At the SevenNet-l3i5 (machine-learned potential) level, AgHTa2O6 in R3 shows a lowest Γ-point phonon frequency excluding acoustic modes (imaginary reported as negative) of -1399 cm-1.
At the PET-OMat-S (machine-learned potential) level, ThBi₂ in P4/nmm (under 2 GPa pressure) shows a lowest Γ-point phonon frequency excluding acoustic modes (imaginary reported as negative) of 39.65 cm-1.
According to PET-OMat-S+D3(BJ) (machine-learned potential), GeSSe in P3m1 has a lowest Γ-point phonon frequency excluding acoustic modes (imaginary reported as negative) of 136.2 cm-1.
According to PET-MAD-S 1.6 (machine-learned potential), ScGaAlN₃ in P3m1 has a lowest Γ-point phonon frequency excluding acoustic modes (imaginary reported as negative) of 140.5 cm-1.
According to DFT (PBEsol), Rb₂PdC₂ in P3̄m1 has a lowest Γ-point phonon frequency excluding acoustic modes (imaginary reported as negative) of 38.47 cm-1, an average high-frequency dielectric constant of 5.360 and a long-wavelength refractive index n∞ averaged over polarisation directions of 2.315.
According to DFT (LDA), Ta₂MoZn in Fm3̄m has a lowest Γ-point phonon frequency excluding acoustic modes (imaginary reported as negative) of 118.6 cm-1.
According to PET-MAD-S 1.6 (machine-learned potential), TlNaPb₂I₆ in P4/mmm has a lowest Γ-point phonon frequency excluding acoustic modes (imaginary reported as negative) of -84.70 cm-1.
According to PBE+D3(BJ), GaAl₂PAs₂ in I4̄m2 has a lowest Γ-point phonon frequency excluding acoustic modes (imaginary reported as negative) of 78.46 cm-1.
At the PET-OMat-S (machine-learned potential) level, Ag₅CuSn₆ in P3̄m1 shows a lowest Γ-point phonon frequency excluding acoustic modes (imaginary reported as negative) of 30.47 cm-1.
According to DFT (PBE), Pb₃S₂Se in I4/mmm (under biaxial strain of +2.4% in the (001) plane, other dimensions fixed) has a lowest Γ-point phonon frequency excluding acoustic modes (imaginary reported as negative) of -68.08 cm-1.
According to PET-MAD-S 1.6 (machine-learned potential), AuScPb₂ in Fm3̄m has a lowest Γ-point phonon frequency excluding acoustic modes (imaginary reported as negative) of 35.43 cm-1.
According to DFT (PBE), 4H-zinc sulfide (+0.8% isotropic strain within the (0001) plane) has a lowest Γ-point phonon frequency excluding acoustic modes (imaginary reported as negative) of 54.33 cm-1, an average high-frequency dielectric constant of 5.968 and a long-wavelength refractive index n∞ averaged over polarisation directions of 2.443. Measurements on unstrained ZnS (F-43m) find a refractive index of 2.26 (infrared ATR crystal). Measurements on unstrained ZnS (phase not stated) find an electronic permittivity of 5.2 (optical dielectric constant).